According to DFT-PBEsol, A15 SnNb3 (space group No. 223) (under 9 GPa pressure) has a mean density of states in a window of roughly ±0.2 eV centred on EF of 1.388 states/eV per atom.
According to DFT-r2SCAN, ZnPtY2 (space group No. 123) has a mean density of states in a window of roughly ±0.2 eV centred on EF of 0.530 states/eV per atom and a mean magnitude of the group velocity on the Fermi surface of 5.147 10⁵ m/s.
According to DFT-r2SCAN, Cu2SiP2 (space group No. 47) has a mean density of states in a window of roughly ±0.2 eV centred on EF of 0.370 states/eV per atom.
At the revPBE level, HfSi (space group Cmmm) (on the lattice of TiSi) shows a mean density of states in a window of roughly ±0.2 eV centred on EF of 0.334 states/eV per atom and a mean magnitude of the group velocity on the Fermi surface of 6.438 10⁵ m/s.